Within r2SCAN, CsCl-type TiRe is found to have a Ti-3d N(EF) per eV per Ti atom of 0.53 and a Re-5d N(EF) per eV per Re atom of 0.59.